{"formula": "ordered BeSiAs1.5P0.5", "sg": "C2", "case": "hole carriers", "xc": "r2SCAN with spin–orbit coupling", "Seebeck coefficient at 600 K (doping 1e+18 per cm³) [μV/K]": 583, "Seebeck coefficient at 600 K (doping 1e+19 per cm³) [μV/K]": 387, "Seebeck coefficient at 600 K (doping 1e+20 per cm³) [μV/K]": 208, "Seebeck coefficient at 600 K (doping 1e+21 per cm³) [μV/K]": 80}
{"formula": "BiBaNa", "sg": "P-62m", "case": "mobile electrons", "xc": "HSE06 with spin–orbit coupling", "Seebeck coefficient at 600 K (doping 1e+18 per cm³) [μV/K]": -270, "Seebeck coefficient at 600 K (doping 1e+19 per cm³) [μV/K]": -118, "Seebeck coefficient at 600 K (doping 1e+20 per cm³) [μV/K]": -89}
{"formula": "Al2Hf3", "sg": "P4_2/mnm", "xc": "r²SCAN", "rms displacement along one axis at 0 K (Hf) [Å]": 0.032, "rms displacement along one axis at 0 K (Al) [Å]": 0.049}
{"formula": "ordered Hg0.5Zn0.5Se", "sg": "P-4m2", "case": "300 K", "xc": "r2SCAN+rVV10", "frequency below which heat is carried (50%) [cm-1]": 50, "frequency below which heat is carried (90%) [cm-1]": 103}
{"formula": "ordered Mg0.5Cd0.5Se", "sg": "P3m1", "xc": "r2SCAN+rVV10", "remark": "without LO-TO splitting", "highest zone-center phonon frequency [cm⁻¹]": 278}
{"formula": "CrSbSe4", "sg": "C2/m", "case": "300 K", "xc": "r2SCAN+rVV10", "cubic forces at classical thermal displacements percent of harmonic": 18, "four phonon percent of heat carrying phonons scattering": 5, "tunnelling percent of conductivity": 0.00}
{"formula": "SrCaS2", "sg": "R-3m", "xc": "r2SCAN+rVV10", "energy above hull [meV/atom]": 13, "cohesive energy [eV/atom]": 5.05, "density [g/cm³]": 3.19}
{"formula": "InScSe2", "sg": "R3m", "case": "mobile electrons", "xc": "HSE06 with spin–orbit coupling", "highest power factor over relaxation time (300 K) [×10¹⁰ W/(m K² s)]": 14, "highest power factor over relaxation time (600 K) [×10¹⁰ W/(m K² s)]": 43, "highest power factor over relaxation time (900 K) [×10¹⁰ W/(m K² s)]": 69}